DFT results

V4Al in I4/m
functional: r²SCAN
volume: 14.1 Å³ per atom

Ca2VReO6 in P21/c
functional: r²SCAN
remark: the magnetic order is undecided
largest atomic moment: 1.01 μB
magnetisation: 0.00 T
size of the spin polarisation at Fermi level: 0.0 %

La3B12O2 in I4/mmm
functional: PBE
formation energy: -0.87 eV per atom

Zr2MnIrSi2 in Pmc2_1
functional: r²SCAN
net magnetic moment: 0.00 μB per atom